1. Co2Ag2Cu3 [C2/m]: PBEsol+DMFT largest persistent d-electron local moment in the paramagnet 1.227 μ_B, largest instantaneous d-shell moment m_inst 1.703 μ_B, effective mass enhancement 3.925
2. La2Cu3MnGe4 [C222], In substitutional on Ge (site 1 of 3), 1/12 substitution: PBEsol+DMFT largest persistent d-electron local moment in the paramagnet 3.398 μ_B, largest instantaneous d-shell moment m_inst 3.570 μ_B
3. VMo2NbSe8 [P-6m2], As substitutional on Se (site 4 of 4), 1/24 substitution: PBEsol+DMFT largest persistent d-electron local moment in the paramagnet 0.653 μ_B, largest instantaneous d-shell moment m_inst 1.910 μ_B
4. SrFeRhAs2 [I-4m2], neutral As-on-Fe antisite, 25-atom cell: PBEsol+DMFT largest persistent d-electron local moment in the paramagnet 0.548 μ_B, largest instantaneous d-shell moment m_inst 1.865 μ_B
5. TiCu2 [Fd-3m], Mg substitutional on Ti, 1/8 substitution: PBEsol+DMFT largest persistent d-electron local moment in the paramagnet 0.912 μ_B, largest instantaneous d-shell moment m_inst 1.831 μ_B
6. HfVS4 [P-3m1], neutral Hf-on-vanadium antisite defect, 36-atom supercell: PBEsol+DMFT largest persistent d-electron local moment in the paramagnet 1.010 μ_B, largest instantaneous d-shell moment m_inst 1.943 μ_B
7. LiNbO3-type ZnTiO3 [R3c], Cr substitutional on Zn, 1/8 substitution: PBEsol+DMFT largest persistent d-electron local moment in the paramagnet 2.873 μ_B, largest instantaneous d-shell moment m_inst 3.021 μ_B
8. AlB2-type TiB2 [P6/mmm]: PBEsol+DMFT largest persistent d-electron local moment in the paramagnet 0.044 μ_B, largest instantaneous d-shell moment m_inst 1.551 μ_B
9. BaMnWO6(11-20) surface [P312], 10.2 Å thick: PBEsol+DMFT largest persistent d-electron local moment in the paramagnet 2.944 μ_B, largest instantaneous d-shell moment m_inst 3.136 μ_B
10. Ru3Co2Cu(010) surface [Amm2], 3.9 Å thick: PBEsol+DMFT largest persistent d-electron local moment in the paramagnet 0.994 μ_B, largest instantaneous d-shell moment m_inst 1.703 μ_B, effective mass enhancement 1.944
11. Sr2MnCu3As4 [P-4m2]: PBEsol+DMFT (remark: not the ground state) largest persistent d-electron local moment in the paramagnet 3.781 μ_B, largest instantaneous d-shell moment m_inst 3.872 μ_B
12. CuSiO3 [Pmma], Nb substitutional on Si, 25% Nb substitution: PBEsol+DMFT (remark: not the ground state) largest persistent d-electron local moment in the paramagnet 0.693 μ_B, largest instantaneous d-shell moment m_inst 0.867 μ_B